Calculated properties

crystal  symmetry  case  method  VBM depth below vacuum [eV]
Hf1 S4 Sn1  C2/c, monoclinic  2D form, 1L nanosheet  r²SCAN+rVV10  7.04